DFT (r2SCAN) run on NbSSe, 2D sheet finished: density of states within about 0.2 eV of the Fermi energy = 0.920 states/eV per atom, average in-plane Young's modulus of the sheet = 90.41 N/m
EAM (force field) run on Fe3Co8Pd (space group P2/m), +2% biaxial strain in the (010) plane finished: elastic strain energy = 1.460 meV/atom, average in-plane stress (tensile positive) = 0.709 GPa
DFT (PBE) run on Hf5C2N3 (space group I4/mmm, No. 139) finished: formation energy = -1.60 eV/atom
SevenNet-0 (machine-learned potential) run on TlInS2-III finished: elastic modulus C44 = 14.17 GPa, ν (Hill average) = 0.325, longitudinal sound velocity vl (polycrystalline) = 3.161 km/s, polycrystalline transverse sound velocity = 1.611 km/s, Debye temperature from elastic constants = 184.3 K
DFT (LDA) run on FeSe (space group P4/nmm, No. 129), with the lattice vectors of FeTe finished: softest optical mode frequency at q = 0 (negative if unstable) = 147.5 1/cm
DFT (PBEsol) run on BAs, 2D sheet finished: CBM depth below vacuum = 4.22 eV
DFT (PBE) run on MnFePt2 (space group Pmmm, No. 47), uniaxial strain ε = -0.8% along [010] finished: magnetic moment = 0.00 Bohr magnetons per atom
DFT (PBEsol) run on Mn2SSe (space group C2/m, No. 12), uniaxial strain ε = +0.8% along [001] (remark: doubtful: the gap is so narrow that the bands may be inverted) finished: reciprocal of the direction-averaged inverse hole effective mass = 0.194 m0
DFT (PBE) run on Cd3SSe2 (space group I4/mmm, No. 139) finished: calculated band gap = 0.00 eV
BKS (force field) run on SiO2 (space group Pna21, No. 33), uniaxial strain ε = -0.8% along [001] (remark: doubtful: it relaxed to a cell whose proportions differ from the given one's by over 8%) finished: elastic strain energy = 0.412 meV/atom, applied uniaxial stress (σ > 0 for tension) = -0.818 GPa
B3LYP run on rock-salt MgS (space group Fm-3m), -1% biaxial strain in the (001) plane finished: calculated Eg (direct) = 5.516 eV
DFT (PBEsol) run on In6AlAs7 (space group I-4m2, No. 119), uniaxial strain ε = -4.5% along [110] finished: mean atomic volume = 27.0 Å³ per atom
MACE-MPA-0 (machine-learned potential) run on VPt2S6, 2D sheet finished: formation energy = -0.44 eV/atom
hybrid DFT (HSE06) run on Ge4SSe2Te (space group Pm, No. 6), (001)-plane biaxial strain: +2.25% finished: calculated band gap = 1.27 eV
MACE-MPA-0 (machine-learned potential) run on Pb3C2Ge (space group C2221) finished: compression modulus = 58 GPa
Stillinger-Weber (force field) run on Zn2SSe (space group P3m1, No. 156), uniaxial strain ε = +1% along [0001] finished: mean atomic volume = 21.4 Å³ per atom